Within r2SCAN meta-GGA, B on Ga's site next to In on Ga's site in wurtzite GaN (P63mc) (charge 0, C1 symmetry, local vibrational mode: the 4th highest of 7 found about its light atoms, in a phonon gap) (remark: the defect has a further local mode, which wasn't calculated) is found to have a share of the mode's kinetic energy (on an N 1.69 Å from the defect's B) of 0.34, a share of the mode's kinetic energy (on the defect's B) of 0.25, a share of the mode's kinetic energy (on an N 1.68 Å from the defect's B) of 0.20 and an angle of the motion from the c axis (for the defect's B) of 25 degrees.

Within r2SCAN meta-GGA, a boron dopant on a silicon site complexed with a boron dopant on a silicon site in 4H-silicon carbide (4H polytype, charge -1, C1 symmetry, local vibrational mode: the 2nd highest of 5, mostly of atoms other than the defect's B and B, in a phonon gap) is found to have a share of the mode's kinetic energy (on a C 1.65 Å from the defect's B) of 0.02.

Within r2SCAN meta-GGA, a phosphorus dopant on a selenium site complexed with a molybdenum dopant on a tungsten site in 2H-tungsten diselenide (P6$_{3}$/mmc) (2H polytype, at the measured lattice, charge 0, Cs symmetry, local vibrational mode: the 3rd highest of 3, mainly a stretch of W-P) is found to have a share of the mode's kinetic energy (on the defect's P) of 0.86, a share of the mode's kinetic energy (on a W 2.40 Å from the defect's P) of 0.09 and an angle of the motion from the c axis (for the defect's P) of 70 degrees.

An oxygen dopant on an arsenic site complexed with an oxygen dopant on an arsenic site in zinc-blende gallium(III) arsenide (F-43m) (charge +2, C2v symmetry, local vibrational mode: the 6th highest of 6) was studied in r2SCAN meta-GGA (remark: may lie within the host's longitudinal optical band), where its share of the mode's kinetic energy (on one of the defect's two O) equals 0.23, its share of the mode's kinetic energy (on the other of the defect's two O) equals 0.22, its share of the mode's kinetic energy (on a Ga 1.99 Å from the defect's O) equals 0.11, its share of the mode's kinetic energy (on a Ga 2.02 Å from the defect's O, the higher in share of 2 such) equals 0.06, its share of the mode's kinetic energy (on a Ga 2.02 Å from the defect's O, the lower in share of 2 such) equals 0.06 and its share of the mode's kinetic energy (on a Ga 2.03 Å from the defect's O, the higher in share of 2 such) equals 0.06.